## a-In2O3, In atom (bonded to 6 O at 2.07 to 2.24 Å), melt-quench model no. 7, without defects
HSE06 on r2SCAN geometries results
remark: such values missed their lab check, which had only other elements; a learned potential made the glass
¹¹⁵In nuclear quadrupole coupling constant (C_Q): 150 MHz

## Ru(cyclo[C(CH2CH2)CHCHCHCH])(EtCp) adsorbed on Al/Ru-terminated RuAl(110)
r2SCAN+rVV10//rev-vdW-DF2 results
remark: the same calculation in rev-vdW-DF2 missed its lab check; an adsorbate's ring lies on the surface, and has nearly left its metal; the slab's lower magnetic state isn't used
E_form (ref. Ru(s), CH4(g), H2(g)): 13.43 eV

## amorphous Ga-Zn mixed oxide with a molar Ga-to-Zn ratio of 1:5, Zn atom (bonded to 4 O; 3.29 Å from the defect) at an O vacancy with one H 2.3 Å away (charge -1; as H on metal; the missing O was bonded to 1 Ga and 3 Zn; the metals nearest to the vacant site are Zn at 1.3 Å, Ga at 1.5 Å, Zn at 2.0 Å, Zn at 2.4 Å and Zn at 3.5 Å)
LAK on r2SCAN geometries results
remark: such values missed their lab check; a learned potential made the glass; metals trap two of the electrons, and in HSE06 such forms are almost never as stable as charge +1
⁶⁷Zn quadrupolar coupling constant C_Q: 13.5 MHz

## AlN, technetium-on-aluminum substitution, charge -1, spin 5/2, about C3v symmetry, nucleus: Al with 4 N at 1.84 to 1.91 Å, 3.12 Å from the atom with the most spin, mean of 6 alike
r2SCAN on HSE06 geometries results
e²qQ/h of ²⁷Al: -4.19 MHz
Voronoi atomic spin population ρ: 0.031 electrons

## ordered Hf0.5Zr0.5O2 in Pc, #7, cobalt-on-hafnium substitution, polar orthorhombic phase, Hf and Zr in alternate (001) planes, charge -2, spin 3/2, about C1 symmetry, nucleus: O with 2 Zr at 2.08 to 2.20 Å, 1 Hf at 2.16 Å and 1 Co at 2.28 Å, 2.28 Å from the atom with the most spin
r2SCAN on HSE06 geometries results
remark: in a test radical the isotropic part was over 25% off the all-electron value
isotropic hyperfine parameter a for ¹⁷O: -9.34 MHz
A_dip(¹⁷O) (A∥ = A_iso + 2A_dip): -2.56 MHz

## amorphous In-Ga-Zn oxide (In:Ga:Zn = 1:4:1), O atom (bonded to 3 Ga; 2.71 Å from the defect) at interstitial H (charge -1; as H on metal; nearest metals Ga at 1.7 Å, Ga at 1.8 Å, Ga at 2.7 Å, Ga at 2.9 Å and Zn at 3.2 Å)
r2SCAN results
remark: such values missed their lab check; a learned potential made the glass; usually not the lowest form at this charge
¹⁷O quadrupolar coupling constant C_Q: 5.74 MHz
asymmetry η_Q of the quadrupole coupling tensor: 0.12

## BCl3 on chlorinated α-Al2O3(0001) (5.1 nm⁻² terminal Cl, 5.1 nm⁻² bridging OH), coverage 0.73 × 10¹⁴ cm⁻², molecular state
HSE06-D3//r2SCAN+rVV10 results
remark: not checked against measurements
adsorption energy, negative when adsorption is favourable: -0.27 eV

## alpha-quartz SiO2 in P3221, Mg on Si's site next to P on Si's site, in its lowest form at each charge
HSE06 results
remark: not checked against measurements
change in defect formation energy at -1.5% volumetric strain under hydrostatic deformation, charge state -1, Fermi level at the VBM: 29 meV
change in defect formation energy at +1.5% volumetric strain under hydrostatic deformation, charge state -1, Fermi level at the VBM: -30 meV
change in defect formation energy at -2% biaxial strain in the (001) plane for charge state -1, with the Fermi level at the VBM: 95 meV
change in defect formation energy at +2% biaxial strain in the (001) plane for charge state -1, with the Fermi level at the VBM: -114 meV
change in defect formation energy at -1% strain under uniaxial stress along [100] for charge state -1, most favorable orientation, Fermi level at the VBM: -24 meV
change in defect formation energy at +1% strain under uniaxial stress along [100] for charge state -1, most favorable orientation, Fermi level at the VBM: -69 meV

## InGaZnO4 (amorphous, surface OH: 6.9 nm⁻²), band of the rock of CH3 bonded to Si (mixed with the antisymmetric Si-C stretch of CH3 bonded to Si; the 2nd highest in wavenumber of 3 such; 2 modes per cell) at the reacting site after the step O-H* + SiMe3(NMe2) → O-SiMe3* + HNMe2, cell covering 1.2 square nanometres
r2SCAN+rVV10 results
remark: not checked against measurements; one small patch, and a learned potential made the glass; the product may have lower forms
IR intensity per cell from the dynamic dipole normal to the surface: 15 km/mol

## the reaction BH2N(C(CH3)(NCH3))(CH3)* → Me-amd* + BH2* on Rh(111), Me-amd: N,N'-dimethylacetamidinate
harmonic transition-state theory on rev-vdW-DF2 results
remark: this method missed its lab check on barriers; a lower, chelated state may have been missed
log10 of the forward rate constant in s⁻¹ at 200 °C: 5.1
log10 of the forward rate constant in s⁻¹ at 300 °C: 6.6
log10 of the forward rate constant in s⁻¹ at 400 °C: 7.6

## hydroxylated hexagonal La2O3(0001), with 10.0 OH per nm², Zr atom (in C6H16N2Zr; bonded to 2 N, and to 3 O of the surface) of the adsorbed product of the step O-H* + O-Zr(NEtMe)3* → (O)2Zr(NEtMe)2* + HNEtMe (earlier: Zr(NEtMe)4 binds at O-H and loses NEtMe as HNEtMe), coverage 0.83 per nm²
r2SCAN ΔSCF on r2SCAN+rVV10 geometries results
remark: not checked against measurements; one of several forms of this termination; the surface is metastable, as it has a lower form; the product may have lower forms; a little less sure, as it converged slowly; less sure for a transition metal in a compound
core-level Zr 3d5/2 binding-energy shift (relative to Zr bonded to 4 N in gaseous Zr(NEtMe)4): -1.46 eV
final-state (screening) part of the Zr 3d5/2 shift (relative to Zr bonded to 4 N in gaseous Zr(NEtMe)4): -0.58 eV

## hexagonal BN, boron antisite on the nitrogen site paired with a carbon-on-nitrogen substitution, at the measured lattice, charge 0, spin 1/2, about C1 symmetry, nucleus: N with 3 B at 1.47 to 1.48 Å, 2.76 Å from the atom with the most spin
r2SCAN on HSE06 geometries results
remark: the sign means little, as η is near 1
e²Qq/h (¹⁴N): -0.41 MHz